PBEsol gives Si: the Si(001) surface with 2 Ge, 1 Sb and 1 Si added, structure 1355fe an E − E<sub>start</sub> of 0.24 eV.